Within r2SCAN+rVV10, rhombohedral As1 P1 in R3m is found to have a ΔE_mix vs. R-3m As and R-3m P of 45.78 meV per atom.